Simulation summary

SevenNet-0 (machine-learned potential) run on ZrO2 (space group P42/nmc) finished: ΔE relative to P21/c = 41.45 meV/atom
revPBE run on rutile hafnia (remark: doubtful: it includes the strain energy of another functional's geometry) finished: ΔE relative to P21/c = 7.49 meV/atom
DFT (LDA) run on ZrSe2 (space group P42/nmc) (remark: doubtful: it includes the strain energy of another functional's geometry) finished: ΔE relative to P21/c = 180.0 meV/atom
DFT-PBE run on bridgmanite (MgSiO3) (space group Pnma) finished: ΔE relative to P21/c = 212.7 meV/atom
rSCAN run on tetragonal tungsten(VI) oxide (space group P4/ncc) (remark: doubtful: it includes the strain energy of another functional's geometry) finished: ΔE relative to P21/c = 5.45 meV/atom